DFT results

When CdCs2Se3 (Cc) (start: HSE06) is calculated with derived from G0W0 from HSE06, the widening of HSE06's gap by G0W0 is 0.99 eV.
When Na13Sn4TcO18 (C2) (start: HSE06) is calculated with derived from G0W0 from HSE06, the widening of HSE06's gap by G0W0 is 1.35 eV.